Calculated properties

At the PBEsol level, a (10$\bar{1}$0) slab of TiTaN$_{2}$ [#164] (5.1 Å film) shows a density of states N(E) averaged over approximately E$_{F}$ ± 0.2 eV of 0.690 states/eV per atom.
According to BLYP, a (100) slab of LiSc [#129] (4.8 Å film) has a density of states N(E) averaged over approximately E$_{F}$ ± 0.2 eV of 1.144 states/eV per atom.
At the PBEsol+D3(BJ) level, a freestanding sheet of copper(II) bromide [#12] (3 layers) shows a density of states N(E) averaged over approximately E$_{F}$ ± 0.2 eV of 0.712 states/eV per atom.
At the PBE level, a (11$\bar{2}$0) slab of θ-tantalum nitride (5.8 Å film) shows a density of states N(E) averaged over approximately E$_{F}$ ± 0.2 eV of 0.571 states/eV per atom.
At the LDA level, TiMo$_{2}$ [#11] shows a density of states N(E) averaged over approximately E$_{F}$ ± 0.2 eV of 0.892 states/eV per atom.
According to PBEsol, the (100) surface of NbPSe [Immm] (6.9 Å film) has a density of states N(E) averaged over approximately E$_{F}$ ± 0.2 eV of 0.607 states/eV per atom.
According to PBE, a (010) slab of CoNiSi$_{2}$ [#31] (15.6 Å film) has a density of states N(E) averaged over approximately E$_{F}$ ± 0.2 eV of 0.581 states/eV per atom.
At the PBE level, SrNi$_{2}$Ge$_{2}$ [#139] shows a density of states N(E) averaged over approximately E$_{F}$ ± 0.2 eV of 0.644 states/eV per atom.
According to PBE, TiWNi$_{4}$ [#12] has a density of states N(E) averaged over approximately E$_{F}$ ± 0.2 eV of 0.637 states/eV per atom.
At the PBE level, a (110) slab of CoCuAl$_{2}$ [#123] (12.2 Å film) shows a density of states N(E) averaged over approximately E$_{F}$ ± 0.2 eV of 0.458 states/eV per atom, a spin polarisation near the Fermi level of -9.27 % and a largest on-site spin moment of 0.554 μB.
At the LDA level, a (001) slab of tetragonal tungsten disilicide [#139] (7.8 Å film) shows a density of states N(E) averaged over approximately E$_{F}$ ± 0.2 eV of 0.608 states/eV per atom.
At the WC level, a (001) slab of NiCu$_{6}$ [#12] (7.6 Å film) shows a density of states N(E) averaged over approximately E$_{F}$ ± 0.2 eV of 0.458 states/eV per atom.